With HSE06, we obtain for monoclinic lead zinc sulfide Pb3Zn2S5 (space group C2/m) a calculated lowest direct band-gap energy E_dir of 1.385 eV.
Calculations on rhombohedral HfTeHI (space group R3m) with LDA (VWN) yield a calculated lowest direct band-gap energy E_dir of 1.906 eV.
With HSE06, we obtain for the (100) face of orthorhombic strontium silver selenide SrAg5Se4 (space group Immm) (slab thickness = 8.4 Å) a calculated lowest direct band-gap energy E_dir of 1.227 eV.
With rVV10, we obtain for monoclinic Ag2SO3 (silver sulfite) (space group P2_1/c) a calculated lowest direct band-gap energy E_dir of 2.447 eV. In the lab, it shows an optical gap of 3.31 eV (powder, UV-vis diffuse reflectance).
Calculations on the (100) face of orthorhombic indium aluminum arsenide InAl2As3 (space group Cmc2_1) (slab thickness = 12.3 Å) with HSE06 yield a calculated lowest direct band-gap energy E_dir of 2.376 eV.
Calculations on the (010) surface of ScInAlN3 (space group C2/c) (9.3 Å film) with HISS yield a calculated lowest direct band-gap energy E_dir of 1.189 eV.
With HSE06, we obtain for the (11-20) face of hexagonal Y2CS (space group P6_3/mmc) (slab thickness = 7.3 Å) a calculated lowest direct band-gap energy E_dir of 1.756 eV.
Calculations on the (001) face of tetragonal cesium mercury fluoride Cs2HgF4 (space group I4/mmm) (slab thickness = 21.4 Å) with N12-SX yield a calculated lowest direct band-gap energy E_dir of 5.066 eV.
Calculations on rhombohedral MgCN2 (magnesium cyanamide) (space group R-3m) with HSE06 yield a calculated lowest direct band-gap energy E_dir of 5.873 eV.
Calculations on a sheet of monoclinic ordered Sb2Se0.5Te2.5 (space group P2/m) (layer count 2) with HSE06+D3(BJ) yield a calculated lowest direct band-gap energy E_dir of 0.721 eV.
With WC, we obtain for the (11-20) surface of CuPt-ordered In2PAs (space group R3m) (8.5 Å film) a calculated lowest direct band-gap energy E_dir of 1.178 eV.
Calculations on YMoN3 (space group Pmc21) with HSE06 yield a calculated lowest direct band-gap energy E_dir of 2.674 eV.
With r²SCAN+rVV10, we obtain for the (010) surface of Pb3Zn2S2Te3 (space group Cm) (8.2 Å film) a calculated lowest direct band-gap energy E_dir of 1.250 eV.
With sX-LDA, we obtain for the (11-20) face of rhombohedral Ba2AuO2I (space group R-3m) (slab thickness = 8.7 Å) a calculated lowest direct band-gap energy E_dir of 3.314 eV.
Calculations on rhombohedral sodium yttrium thallium chloride NaYTl2Cl6 (space group R-3) with HISS yield a calculated lowest direct band-gap energy E_dir of 5.743 eV.
Calculations on the (110) surface of RaPo (space group Fm-3m) (12.9 Å film) with HSE06 yield a calculated lowest direct band-gap energy E_dir of 1.466 eV.
Calculations on the (11-20) face of rhombohedral rhodium aluminum sulfide RhAl3S6 (space group R-3) (slab thickness = 6.0 Å) with r²SCAN yield a calculated lowest direct band-gap energy E_dir of 0.596 eV.
Calculations on CuBiS2 (space group R-3m) with PBEsol yield a calculated lowest direct band-gap energy E_dir of 1.322 eV. When CuBiS2 (Pnma) is measured, the band gap is 1.65 eV.
With HSE06, we obtain for orthorhombic Li2ZnGeO4 (lithium zinc germanate) (space group Pmn2_1) a calculated lowest direct band-gap energy E_dir of 5.033 eV.
With LDA, we obtain for the (010) surface of SiGe (space group Pnnm) (11.8 Å film, hydrogen-capped) a calculated lowest direct band-gap energy E_dir of 1.020 eV.
With HSE06, we obtain for the (010) surface of CaH2PbO2Br2 (space group Cm) (7.8 Å film) a calculated lowest direct band-gap energy E_dir of 4.447 eV.
With HSE06, we obtain for the (100) face of tetragonal francium rubidium niobium telluride Fr2RbNbTe4 (space group I-42m) (slab thickness = 18.4 Å) (remark: doubtful: the cells may differ in a second way, such as a distortion that only some of them made, so their differences needn't come from the stated change) a calculated lowest direct band-gap energy E_dir of 1.848 eV.
Calculations on tetragonal RbCaCl3 (rubidium calcium chloride) (space group P4/mbm) with WC yield a calculated lowest direct band-gap energy E_dir of 5.476 eV.
With HSE06, we obtain for the (010) face of orthorhombic scandium indium nitride ScIn2N3 (space group Immm) (slab thickness = 11.6 Å) a calculated lowest direct band-gap energy E_dir of 1.600 eV.
Calculations on a sheet of monoclinic Sn4PtS5Se5 (space group Cm) (layer count 2) with HSE06+D3(BJ) yield a calculated lowest direct band-gap energy E_dir of 1.668 eV.
Calculations on tetragonal beryllium zinc sulfide BeZnS2 (space group I-42d) with MS0 yield a calculated lowest direct band-gap energy E_dir of 3.803 eV.
Calculations on trigonal AgAlSe2 (silver aluminum selenide) (space group P3m1) with optB88-vdW yield a calculated lowest direct band-gap energy E_dir of 1.203 eV. Measurements on AgAlSe2 (chalcopyrite, I-42d) find a band gap of 2.55 eV.
With HSE03, we obtain for the (010) face of monoclinic mercury nitride HgN2 (space group C2/m) (slab thickness = 8.7 Å) a calculated lowest direct band-gap energy E_dir of 2.259 eV.
Calculations on the (11-20) face of rhombohedral silver bromide AgBr3 (space group R-3m) (slab thickness = 8.4 Å) with SCAN+rVV10 yield a calculated lowest direct band-gap energy E_dir of 1.380 eV.
With HSE06, we obtain for the (110) face of tetragonal ordered Cd0.5Hg0.5S (space group I-42d) (slab thickness = 8.3 Å) a calculated lowest direct band-gap energy E_dir of 2.031 eV.
Calculations on the (110) face of tetragonal sodium copper carbide NaCuC2 (space group P4/mmm) (slab thickness = 15.8 Å) with HSE06 yield a calculated lowest direct band-gap energy E_dir of 2.421 eV.
Calculations on the (11-20) face of rhombohedral ordered In0.25Al0.75P0.5Sb0.5 (space group R3m) (slab thickness = 4.2 Å) with PBEsol+D3 yield a calculated lowest direct band-gap energy E_dir of 1.854 eV.